Computed values

C12H14Cl4N4O2Pt (space group P-1) by r2SCAN+rVV10 -> formation enthalpy -0.33 eV/atom
CdPd2Dy2 (space group P4/mbm) by r2SCAN -> formation enthalpy -0.85 eV/atom
Au6SrBa12 (space group Im-3) by r2SCAN -> formation enthalpy -0.51 eV/atom
AgMg2BaSi (space group I4mm) by r2SCAN -> formation enthalpy -0.32 eV/atom
Zn3FeTi8 (space group P4/mmm) by r2SCAN -> formation enthalpy -0.16 eV/atom
CuAg3Na3F8 (space group C2/m) by r2SCAN+U -> formation enthalpy -2.02 eV/atom
DyGdLi2F8 (space group I-4) by r2SCAN -> formation enthalpy -4.04 eV/atom
ZrTiSn (space group P-62m) by r2SCAN -> formation enthalpy -0.50 eV/atom
InYLa2C (space group P4/mmm) by r2SCAN -> formation enthalpy -0.50 eV/atom
Sn4Cu2Ba3 (space group C2/m) by r2SCAN -> formation enthalpy -0.57 eV/atom
La2S3 (space group I-42d) by r2SCAN+rVV10 -> formation enthalpy -2.52 eV/atom; vs experiment: La2S3 (phase not stated): formation enthalpy = -289 kcal/mol, or -2.51 eV/atom (298 K)
W3Ta (space group Cmmm) by r2SCAN -> formation enthalpy -0.06 eV/atom